Computed values

1. K2BeP2 in Cmc21: r2SCAN+rVV10 ΔEf -0.6 eV per atom
2. AuTe3Tl2Y in P-1: r2SCAN+rVV10 ΔEf -0.8 eV per atom
3. Hf7Ir5Os4Sn4 in R3m: GGA-PBE ΔEf -0.6 eV per atom
4. NaNb(BO3)2 in R-3c: r²SCAN ΔEf -2.6 eV per atom
5. Mn3Fe2O8 in C2/m: PBE+U ΔEf -1.8 eV per atom
6. Li7Si2 in C2/m: GGA-PBE ΔEf -0.2 eV per atom
7. Mg(SO3F)2·2H2O in P2_1/c: r2SCAN+rVV10 ΔEf -1.7 eV per atom
8. BiCl3Gd2O3 in Pmmn: GGA-PBE ΔEf -2.5 eV per atom
9. sodium vanadium trioxide in I4_1: r2SCAN+U ΔEf -2.2 eV per atom [measured: NaVO3 (C2/c): formation enthalpy = -1145.8 kJ/mol (298 K)]
10. CaCoGe2Mn in P4/mmm: GGA-PBE ΔEf -0.4 eV per atom
11. I2InLi in I4/mcm: HSE06 ΔEf -0.9 eV per atom
12. Mo2O6TiV in R3: r2SCAN+U+rVV10 ΔEf -2.4 eV per atom
13. SrAgAs in P63/mmc: HSEsol ΔEf -0.9 eV per atom
14. F6LuV in Imma: r2SCAN+U ΔEf -3.7 eV per atom
15. Na3Sc2(BO3)3 in R-3c: r²SCAN ΔEf -2.9 eV per atom
16. LBO (LiB3O5) in Pna21: r2SCAN+rVV10 ΔEf -2.6 eV per atom [measured: formation enthalpy = -1113.7 kcal/mol for Li2B6O10 (polycrystal, 298 K, solution calorimetry)]